Crystal  Space group  Functional  Calculated bandgap [eV]
C10H2Cl2O2S2  P21/c  HSE06+D3(BJ)  1.53